First-principles data

Q: What does DFT (PBE) give for a neutral Pd vacancy in SrPd2As2 (I4/mmm) (25-atom cell, from the pure elements)?
A: The E_form is 0.76 eV.

Task: estimate the LAK result for a neutral N monovacancy (V_N) in trigonal CHfNW (P3m1, trigonal) (36-atom simulation cell, with respect to the elemental phases) (remark: doubtful: it includes the strain energy of another functional's geometry).
Answer: E_form 3.78 eV